At the transition-state theory on rev-vdW-DF2//r2SCAN+rVV10 level, the reaction MoCl5 → MoCl4* + Cl* on Ru(0001) at full monolayer H* coverage on fcc sites (surface cell area 1.01 nm², p = 10 Pa) (remark: this method missed its lab check on sticking probabilities; another reaction may be faster; crowded by its periodic images; the adsorbed molecule is an ion; the product can fall back, so it assumes a further step that takes 1 s) shows a log10 of the net rate per site in s⁻¹, ignoring competing reactions (150 °C) of -5.9, a log10 of the net rate per site in s⁻¹, ignoring competing reactions (250 °C) of -7.2, a log10 of the net rate per site in s⁻¹, ignoring competing reactions (350 °C) of -8.1 and a log10 of the net rate per site in s⁻¹, ignoring competing reactions (450 °C) of -8.7.
According to transition-state theory on r2SCAN+rVV10, the reaction toluidine → C7H8N* + H* (by N-H scission, opening one of the surface's Si-O bonds; toluidine = p-toluidine) on methyl-functionalized amorphous SiO2 (model of SiOCH) with 2.8 Si-CH3/nm² and 1.4 OH/nm² (surface cell area 1.45 nm², p = 10 Pa) (remark: this method missed its lab check on sticking probabilities; one patch of a glass that a learned potential made; the product can fall back, so it assumes a further step that takes 1 s; the slab may have a lower form; with estimated vibrations) has a log10 of the net rate per site in s⁻¹, ignoring competing reactions (150 °C) of -20.9, a log10 of the net rate per site in s⁻¹, ignoring competing reactions (250 °C) of -19.8, a log10 of the net rate per site in s⁻¹, ignoring competing reactions (350 °C) of -19.1 and a log10 of the net rate per site in s⁻¹, ignoring competing reactions (450 °C) of -18.6.
According to transition-state theory on ωB97M-V//r2SCAN+rVV10, the reaction [C3H4F3S]* + MoO2Cl2 → Cl* + [C3H4F3S]MoO2Cl at a full inhibitor layer of CF3C2H4SH (bound by CF3C2H4SH + NH2* → C3H4SF3* + NH3; 3.4 per nm²) on amorphous Si3N4 with 4.3 NH2 and 4.3 NH per nm² (1.16 nm² cell, gas at 10 Pa) (remark: not checked against measurements; from a constrained structure, not a true saddle; its edge-sharing tetrahedra may be unusually reactive; one patch of a glass that a learned potential made; the slab has a lower form; the true top may be higher; with estimated vibrations) has a log10 of the net rate per site in s⁻¹, ignoring competing reactions (250 °C) of 1.0, a log10 of the net rate per site in s⁻¹, ignoring competing reactions (400 °C) of 0.7 and a log10 of the net rate per site in s⁻¹, ignoring competing reactions (550 °C) of 0.6.
At the transition-state theory on rev-vdW-DF2//r2SCAN+rVV10 level, the reaction Si(OH)(OtBu)3 → C12H27O4Si* + H* (by O-H scission; Si(OH)(OtBu)3 = tris(tert-butoxy)(hydroxy)silane) on bare molybdenum(110) (surface cell area 1.12 nm², p = 10 Pa) (remark: this method missed its lab check on sticking probabilities; crowded by its periodic images; the adsorbed molecule has a nearly broken bond; with estimated vibrations) shows a log10 of the net rate per site in s⁻¹, ignoring competing reactions (150 °C) of 4.2, a log10 of the net rate per site in s⁻¹, ignoring competing reactions (250 °C) of 4.2, a log10 of the net rate per site in s⁻¹, ignoring competing reactions (350 °C) of 4.1 and a log10 of the net rate per site in s⁻¹, ignoring competing reactions (450 °C) of 4.1.
According to transition-state theory on r2SCAN+rVV10, the reaction [C2H3O2]* + MoCp2H2 → H* + [C2H3O2]MoH(C5H5)2* (MoCp2H2 = bis(cyclopentadienyl)dihydridomolybdenum) at a full inhibitor layer of acetic acid (bound by AcOH → C2H3O2* + ½ H2; 7.4 per nm²), less one molecule per cell, on bare W(110) (1.48 nm² cell, gas at 10 Pa) (remark: not checked against measurements; from a constrained structure, not a true saddle; the final products' energy is unknown; with estimated vibrations) has a log10 of the net rate per site in s⁻¹, ignoring competing reactions (150 °C) of -88.6, a log10 of the net rate per site in s⁻¹, ignoring competing reactions (250 °C) of -71.9 and a log10 of the net rate per site in s⁻¹, ignoring competing reactions (350 °C) of -60.5.
At the transition-state theory on ωB97M-V//r2SCAN+rVV10 level, the reaction [C2H3O2]* + WF6 → F* + [C2H3O2]WF5* at a full inhibitor layer of acetic acid (bound by AcOH + OH* → C2H3O2* + H2O; 5.4 per nm²) on a-Al2O3 (7.2 OH/nm²) (surface cell area 1.11 nm², p = 10 Pa) (remark: not checked against measurements; an unconfirmed saddle; one patch of a glass that a learned potential made; other bonds change too; the product can fall back, so it assumes a further step that takes 1 s; the reference layer relaxed to a lower form; the slab has a lower form; with estimated vibrations) shows a log10 of the net rate per site in s⁻¹, ignoring competing reactions (250 °C) of -15.3, a log10 of the net rate per site in s⁻¹, ignoring competing reactions (400 °C) of -14.8 and a log10 of the net rate per site in s⁻¹, ignoring competing reactions (550 °C) of -14.5.
According to transition-state theory on HSE06-D3(BJ)//r2SCAN+rVV10, the reaction [I]* + HfCl4 → Cl* + [I]HfCl3* at a full inhibitor layer of iodoethane (bound by EtI → C2H5* + I*; 1.7 per nm²), less one molecule per cell, on a-HfO2 (6.7 OH/nm²) (surface cell area 1.19 nm², p = 10 Pa) (remark: not checked against measurements; in the adsorbed product the ligand only bridges to the surface; one patch of a glass that a learned potential made; the product can fall back, so it assumes a further step that takes 1 s; with estimated vibrations) has a log10 of the net rate per site in s⁻¹, ignoring competing reactions (150 °C) of -13.4, a log10 of the net rate per site in s⁻¹, ignoring competing reactions (250 °C) of -8.3 and a log10 of the net rate per site in s⁻¹, ignoring competing reactions (350 °C) of -5.4.
At the transition-state theory on optB88-vdW//r2SCAN+rVV10 level, the reaction [C2H6N]* + Mo(C6H6)2 → [C2H6N]Mo(C6H6)* + C6H6 at a full inhibitor layer of bis(dimethylamino)dimethylsilane (bound by SiMe2(NMe2)2 → SiC4H12N* + C2H6N*; 1.1 per nm²) on pristine (100) surface of TiN (surface cell area 1.78 nm², p = 10 Pa) (remark: not checked against measurements; a structure isn't fully relaxed; from a constrained structure, not a true saddle; its electronic state is in doubt; other bonds change too; the true top may be higher; with estimated vibrations) shows a log10 of the net rate per site in s⁻¹, ignoring competing reactions (150 °C) of -14.6, a log10 of the net rate per site in s⁻¹, ignoring competing reactions (250 °C) of -11.8 and a log10 of the net rate per site in s⁻¹, ignoring competing reactions (350 °C) of -9.8.
According to transition-state theory on optB88-vdW//r2SCAN+rVV10, the reaction MoCl5 → MoCl4* + Cl* at a full inhibitor layer of acetylacetone (enol) (bound by Hacac → C5H7O2* + ½ H2; 2.7 per nm²) on bare cobalt(0001) (surface cell area 1.47 nm², p = 10 Pa) (remark: not checked against measurements; a product has no bond to the surface, and might desorb; each molecule is taken to wait as the bound ion; from a constrained structure, not a true saddle; the adsorbed precursor is ionized, so this holds only at about one per cell; the product can fall back, so it assumes a further step that takes 1 s; the top may be a constrained point on the way into the layer; with estimated vibrations) has a log10 of the net rate per site in s⁻¹, ignoring competing reactions (250 °C) of -4.8, a log10 of the net rate per site in s⁻¹, ignoring competing reactions (400 °C) of -5.1 and a log10 of the net rate per site in s⁻¹, ignoring competing reactions (550 °C) of -6.7.